{"formula": "zinc(II) iodide", "case": "free-standing 2D crystal", "xc": "MACE-MPA-0 (machine-learned potential)", "average in-plane Young's modulus of the sheet [N/m]": 15.24}